First-principles data

According to r²SCAN+rVV10, AgBi<sub>4</sub>Rh<sub>3</sub>Sr<sub>2</sub> in P-4m2, tetragonal has an ω<sub>p</sub> of 3.94 eV, a root-mean-square Fermi velocity of 4.80 ×10⁵ m/s, a ρλ of 16.1 ×10⁻¹⁶ Ω m², a lowest plasma frequency ω<sub>p</sub> of 2.93 eV, a largest intraband plasma frequency of 4.36 eV and a resistivity × MFP along the best axis of 13.1 ×10⁻¹⁶ Ω m².